r²SCAN gives WRh2Pt (Amm2, #38) a worst-axis resistivity scaling figure of merit ρ_0 × λ of 24.8 ×10⁻¹⁶ Ω m².